Calculated properties

We ran HSE on Ba2Ag2IBr5 (#8) (remark: doubtful: it includes the strain energy of another functional's geometry) and found that its energy of mixing from BaAgI3 and BaAgBr3 in the C2/m structure is 6.650 meV/atom.